First-principles data

Formula; Case; Theory; Remark; Result
amorphous HfO2 with 6.7 OH per nm²; "reaction O-H* + Hf(NMe2)4 → O-Hf(NMe2)3* + HNMe2 (Hf(NMe2)4 = tetrakis(dimethylamido)hafnium) at a full inhibitor layer of dichlorodimethylsilane (bound by SiMe2Cl2 + H* → SiC2H6Cl* + HCl; 3.3 per nm²), 1.19 nm² cell"; rev-vdW-DF2//r2SCAN+rVV10; "not checked against measurements; a surface atom is drawn up, over an unknown barrier; one patch of a glass that a learned potential made"; "ΔEr for forming the adsorbed products from the non-interacting reactants 0.93 eV; energy of the separated products relative to the separated reactants 1.22 eV"
amorphous SiO₂ surface bearing 4.1 OH groups per nm²; "reaction O-H* + Cu(dmap)2 → O-Cu(dmap)* + Hdmap (Cu(dmap)2 = bis(1-dimethylamino-2-propoxo)copper) at a full inhibitor layer of (dimethylamino)trimethylsilane (bound by SiMe3(NMe2) + H* → SiC3H9* + C2H7N; 2.8 per nm²), less one molecule per cell,, 1.45 nm² surface unit cell"; ωB97M-V//r2SCAN+rVV10; "not checked against measurements; one patch of a glass that a learned potential made; the slab has a lower form"; energy of the separated products relative to the separated reactants 0.24 eV
Ru (0001), bare; "reaction Ru(tmm)(CO)3 → C7H5O3Ru* + H* (by C-H scission; Ru(tmm)(CO)3 = tricarbonyl(trimethylenemethane)ruthenium) at a full inhibitor layer of butyl(dimethylamino)dimethylsilane (bound by SiMe2(nBu)(NMe2) → SiC8H20N* + ½ H2; 1.9 per nm²), 1.57 nm² surface unit cell"; optB88-vdW//r2SCAN+rVV10; "not checked against measurements; no path to this product was searched; the inhibitors move aside, over an unknown barrier"; ΔEr for forming the adsorbed products from the non-interacting reactants -2.80 eV